1. Cu4Al2InBS8 (C2, #5): HSE average nearest-neighbor distance around B (CN = 4) 1.977 Å, average nearest-neighbor distance around In (CN = 4) 2.421 Å